{"formula": "Ba3SrCa", "sg": "Cmcm", "xc": "r2SCAN", "mean Bader charge (Ba) [e]": 0.39, "mean Bader charge (Sr) [e]": -0.28, "mean Bader charge (Ca) [e]": -0.89}
{"formula": "NiCo3Te8", "sg": "R-3m", "xc": "r²SCAN+rVV10", "mean Bader charge (Ni) [e]": 0.04, "mean Bader charge (Co) [e]": 0.10, "mean Bader charge (Te) [e]": -0.04}
{"formula": "Pd2AlBi", "sg": "P4/mmm", "xc": "r2SCAN", "absorption of a small sphere in water (400 to 700 nm) [μm²/μm³]": 16, "absorption of a small sphere in water (700 to 1350 nm) [μm²/μm³]": 5.1}
{"formula": "CuScS2", "sg": "P2/m", "xc": "r2SCAN", "hole mass (at 12° from a) [m_e]": 0.60, "hole mass (at 12° from the normal to the ab plane) [m_e]": 0.83, "hole mass (along b) [m_e]": 1.3}
{"formula": "TiMo3Ga2C2", "sg": "P3m1", "xc": "r2SCAN", "interband ε2 (3 eV)": 17, "interband ε2 (5 eV)": 11}
{"formula": "Rb2Ni2TeO6", "sg": "C2/m", "xc": "r²SCAN+U shifted to the HSE06 gap", "onset of direct absorption at 1 per μm [eV]": 4.94, "calculated onset above band gap [eV]": 0.84, "onset of direct absorption at 10 per μm [eV]": 5.23, "direct absorption at 589 nm [per μm]": 0.00, "efficiency of an ideal solar cell 0.5 μm thick by direct absorption [%]": 0.0}
{"formula": "Cu6MnO8", "sg": "Fm-3m", "xc": "r²SCAN+U", "energy of formation [eV/atom]": -0.96}
{"formula": "C14H7NaO8", "sg": "P-1", "xc": "r²SCAN+rVV10", "calculated least direct gap [eV]": 2.13}
{"formula": "barium cerium niobate (Ba2CeNbO6)", "sg": "I4/m", "xc": "HSE06", "calculated band gap [eV]": 2.00}
{"formula": "CuMnAu2O6", "sg": "C2/c", "xc": "HSE06", "sizes of the largest moments within atomic spheres (Mn) [μB]": 3.25, "sizes of the largest moments within atomic spheres (Cu) [μB]": 0.98, "sizes of the largest moments within atomic spheres (O) [μB]": 0.13}
{"formula": "Ni5IrZn2", "sg": "P-1", "xc": "r2SCAN", "calculated band gap [eV]": 0.00}
{"formula": "C7H7BrOS", "sg": "P212121", "xc": "r²SCAN+rVV10", "energy above hull [meV/atom]": 234, "cohesive energy [eV/atom]": 4.66, "density [g/cm³]": 1.82}
{"formula": "ZrV4S8", "sg": "P63/mmc", "xc": "r2SCAN", "hole mass (in the ab plane) [m_e]": 2.1, "hole mass (along c) [m_e]": 4.0}
{"formula": "BaLa3Ti4O12", "sg": "P1", "xc": "r²SCAN+U", "other spins edge below the valence band top [eV]": 0.07, "other spins edge above the conduction band bottom [eV]": 0.00}
{"formula": "MnV(PO4)2F2", "sg": "P-1", "xc": "HSE06", "sizes of the largest moments within atomic spheres (Mn) [μB]": 3.33}
{"formula": "TbFe2Ge2", "sg": "I4/mmm", "xc": "r2SCAN", "interband ε2 (3 eV)": 10, "interband ε2 (5 eV)": 9.4}
{"formula": "Cs2Sn2Ge2O7", "sg": "P-3m1", "xc": "r2SCAN", "electrons per atom (filled shells, Ge 4s)": 0.5, "band centre from the valence band top (filled shells, Ge 4s) [eV]": -7.92, "electrons per atom (filled shells, Ge 4p)": 1.0, "band centre from the valence band top (filled shells, Ge 4p) [eV]": -4.74, "electrons per atom (filled shells, O 2p)": 5.1, "band centre from the valence band top (filled shells, O 2p) [eV]": -3.01}
{"formula": "Y3BS6", "sg": "Cmc21", "xc": "r2SCAN", "energy of formation [eV/atom]": -1.88}
{"formula": "Sc2PdB6", "sg": "Pbam", "xc": "r2SCAN", "mean interband ε2 from 800 to 2500 nm": 33}
{"formula": "C12H7BrN2O2S", "sg": "P-1", "xc": "r²SCAN+rVV10", "electron density of states mass [m_e]": 7.0, "effective density of conduction states at 300 K [per cm³]": 4.7e+20, "distance to the next conduction band [eV]": 0.13, "hole mass [m_e]": 13, "hole density of states mass [m_e]": 11, "effective density of valence states at 300 K [per cm³]": 9e+20}
{"formula": "KCuMoCl6", "sg": "C2/c", "xc": "r²SCAN+U+rVV10", "field gradient Vzz (K) [×10²¹ V/m²]": -1.55, "field gradient's asymmetry (K)": 0.06, "quadrupole coupling size (K) [MHz]": 2.25, "highest NQR line (K) [MHz]": 1.13, "field gradient Vzz (Cu) [×10²¹ V/m²]": -17.5, "field gradient's asymmetry (Cu)": 0.00}
{"formula": "RbBaRhH6", "sg": "F-43m", "xc": "HSE06", "calculated band gap [eV]": 4.24}
{"formula": "BaGaAlO4", "sg": "C2", "xc": "r2SCAN", "field gradient Vzz (Ba) [×10²¹ V/m²]": -13.0, "field gradient's asymmetry (Ba)": 0.51, "quadrupole coupling size (Ba) [MHz]": 74.4, "highest NQR line (Ba) [MHz]": 38.8, "field gradient Vzz (Ga) [×10²¹ V/m²]": -3.23, "field gradient's asymmetry (Ga)": 0.79}
{"formula": "Zr2Co12B7", "sg": "P-6", "xc": "r2SCAN", "volume [Å³/atom]": 9.4}
{"formula": "HfTi2Ir2In3", "sg": "Amm2", "xc": "r2SCAN", "remark": "metallic, and in good metals electrons carry most of the heat", "bulk over shear modulus": 2.06, "longitudinal sound speed [km/s]": 4.62, "transverse sound speed [km/s]": 2.51, "mean sound speed [km/s]": 2.80, "Debye temperature [K]": 316, "minimum lattice thermal conductivity [W/(m K)]": 0.77}
{"formula": "CoIr", "sg": "Pmmn", "xc": "r2SCAN", "remark": "metallic, and in good metals electrons carry most of the heat", "bulk over shear modulus": 2.10, "longitudinal sound speed [km/s]": 5.29, "transverse sound speed [km/s]": 2.85, "mean sound speed [km/s]": 3.19, "Debye temperature [K]": 405, "minimum lattice thermal conductivity [W/(m K)]": 1.1}
{"formula": "LiAc2RuO6", "sg": "P21/c", "xc": "r2SCAN", "mean Bader basin volume (Li) [Å³]": 2.8, "mean Bader basin volume (Ac) [Å³]": 20.1, "mean Bader basin volume (Ru) [Å³]": 9.3, "mean Bader basin volume (O) [Å³]": 12.3}
{"formula": "Sc2CuAg", "sg": "P4/mmm", "xc": "r2SCAN", "unscreened plasma energy of free electrons [eV]": 4.94, "lowest plasmon [eV]": 11.96, "plasmonic quality −ε1/ε2 at 633 nm": 0.46, "sunlight absorbed by an opaque piece [%]": 40, "daylight through a 10 nm film [%]": 53, "width of hyperbolic range [eV]": 0.00}
{"formula": "Rb2RhS2", "sg": "Immm", "xc": "HSE06", "calculated band gap [eV]": 1.36}
{"formula": "Rb2NaPuBr6", "sg": "P21/c", "xc": "r²SCAN+rVV10", "volume [Å³/atom]": 34.6}
{"formula": "Ca3MgNi14", "sg": "R3m", "xc": "r2SCAN", "nearest neighbours (Ni–Ni) [Å]": 2.39, "nearest neighbours (Mg–Ni) [Å]": 2.78, "nearest neighbours (Ca–Ni) [Å]": 2.82}
{"formula": "RhPd4Pt4", "sg": "I4/mmm", "xc": "r2SCAN", "volume [Å³/atom]": 15.0}